Computed values

Ir4In3Pb3 (space group No. 13), superlattice with 2/2 periodicity | PET-OMAD-S (machine-learned potential) | ΔH_f: 0.11 eV atom⁻¹
Pd2AlCu (space group No. 51), superlattice with 2/2 periodicity | SG4 | ΔH_f: -0.60 eV atom⁻¹
CsK2Au3As2 (space group No. 166) | DFT-PBEsol | ΔH_f: -0.47 eV atom⁻¹
ordered AlSe0.5S0.5 (space group No. 65), superlattice with 1/1 periodicity | PET-OMAD-S (machine-learned potential) | ΔH_f: -0.66 eV atom⁻¹
Ag3In (space group No. 139) | PET-OMat-S (machine-learned potential) | ΔH_f: -0.06 eV atom⁻¹
A15 Mo3Sn | PET-MAD-S 1.6 (machine-learned potential) | ΔH_f: 0.04 eV atom⁻¹
SrMgBi (space group No. 139) | DFT-r2SCAN | ΔH_f: -0.74 eV atom⁻¹
Hf2NiCu3Al2 (space group No. 156) | DFT-r2SCAN | ΔH_f: -0.44 eV atom⁻¹
ordered HgSe0.25Te0.75 (space group No. 156) | SevenNet-l3i5+D3(BJ) (machine-learned potential) | ΔH_f: -0.11 eV atom⁻¹
LiTaO2 (space group No. 194) | DFT-PBEsol | ΔH_f: -2.49 eV atom⁻¹
Ti2AlO (space group No. 194) | DFT-r2SCAN | ΔH_f: -1.61 eV atom⁻¹
ordered Cd0.5Hg0.5S (space group No. 166) | PET-OMAD-S (machine-learned potential) | ΔH_f: -0.30 eV atom⁻¹